First-principles data

Q: What does r2SCAN+rVV10 give for Ca and Nb co-doped wurtzite GaN (33.3% and 16.7% of cation sites, respectively) (stress-free, one quasi-random Ga24Ca16Nb8N48 cell)?
A: The effective coordination number of N is 3.1 and the mean bond length of N is 1.993 Å.

Task: estimate the r2SCAN+rVV10 result for Zr-doped layered hexagonal Al<sub>0.75</sub>Sc<sub>0.25</sub>N with charge-compensating cation vacancies (Zr on 6.25%, vacancies on 2.08% of cation sites), layers held flat (stress-free, one quasi-random Al32Sc12Zr3N48 cell).
Answer: effective coordination number of N 4.4 and mean bond length of N 2.004 Å